First-principles data

According to DFT (PBE), orthorhombic ordered W0.5Mo0.5Si2 (No. 65) (remark: doubtful: it includes the strain energy of another functional's geometry) has an energy of formation of -0.42 eV/atom.